Calculated properties

LiScCr2O4 (Pmmm)
functional: DFT (PBE)
theoretical energy gap: 0.00 eV

ordered W0.75Mo0.25Se1.5Te0.5 (Pm)
functional: rev-vdW-DF2
theoretical energy gap: 0.83 eV

YSiGeNbS8 (I-4m2), (001) biaxial strain, ε = -2%
functional: DFT (PBE)
theoretical energy gap: 0.62 eV

Pb3Zr2SnO9 (P4mm), on the lattice of Pb3Ti2SnO9
functional: rSCAN
theoretical energy gap: 2.68 eV